At the LDA level, a S-for-Se substitution (S_Se) (next to 3 Sb) in a sheet of Bi2Sb4Se6Te3 (1 in 12) (remark: doubtful) shows an electron affinity of 5.21 eV. At the PBEsol level, the (100) surface of Ga5AsSb4 (I-4) (9.5 Å film) shows an electron affinity of 4.12 eV.